formula  symmetry  case  theory  remark  result  measured
Zn5CdS5Te  P3m1, trigonal  -  PBE  -  ρ 4.483 g/cm³; average distance from each atom to its closest neighbor 2.408 angstrom; lattice constant a 3.959 angstrom; lattice parameter c 19.85 angstrom; ⟨d⟩ from the Cd site to its 4 NNs 2.695 angstrom  -
Fe2Mn2N  Cmmm, orthorhombic  -  PBEsol  -  ρ 8.001 g/cm³; average distance from each atom to its closest neighbor 1.874 angstrom; lattice constant a 5.621 angstrom; length of lattice vector b 6.404 angstrom; lattice parameter c 2.717 angstrom; first-shell ⟨d⟩ at the Fe site 1.837 angstrom  -
perovskite NiKF3  -  +0.75% (001) biaxial strain  PBE  not the ground state  ρ 3.774 g/cm³; average distance from each atom to its closest neighbor 2.207 angstrom; shortest center-to-vertex distance in the Ni coordination polyhedron 2.025 angstrom; maximum first-shell bond length around nickel 2.050 angstrom; (001) out-of-plane strain -0.464 %  unstrained NiKF3 (cubic perovskite, Pm-3m): density = 3.986 g/cm³ (298 K, X-ray density)
Sn2Sc2Ca  P4mm, tetragonal  -  PBEsol  -  ρ 3.597 g/cm³; average distance from each atom to its closest neighbor 2.875 angstrom; lattice constant a 4.941 angstrom; lattice parameter c 6.948 angstrom; first-shell ⟨d⟩ at the Sn site 2.893 angstrom  -
cubic perovskite BaCrO3  Pm-3m  -  PBEsol  not the ground state  ρ 6.709 g/cm³; average distance from each atom to its closest neighbor 2.105 angstrom; lattice constant a 3.887 angstrom; ⟨d⟩ from the Cr site to its 6 NNs 1.944 angstrom  -
SnWC2  P3m1, trigonal  -  PBEsol  -  ρ 9.540 g/cm³; average distance from each atom to its closest neighbor 2.072 angstrom; lattice constant a 3.425 angstrom; lattice parameter c 16.79 angstrom; ⟨d⟩ from the Sn site to its 4 NNs 2.161 angstrom  -
GeTi3O8  Pmmm, orthorhombic  -  PBE  -  ρ 4.542 g/cm³; average distance from each atom to its closest neighbor 1.947 angstrom; lattice constant a 2.946 angstrom; length of lattice vector b 6.526 angstrom; lattice parameter c 6.545 angstrom; ⟨d⟩ from the Ti site to its 6 NNs 1.970 angstrom  -
Al4TeSe2S  P3m1, trigonal  -  PBE+D3(BJ)  -  ρ 3.513 g/cm³; average distance from each atom to its closest neighbor 2.472 angstrom; lattice constant a 3.771 angstrom; lattice parameter c 16.34 angstrom; ⟨d⟩ from the Al site to its 4 NNs 2.498 angstrom  -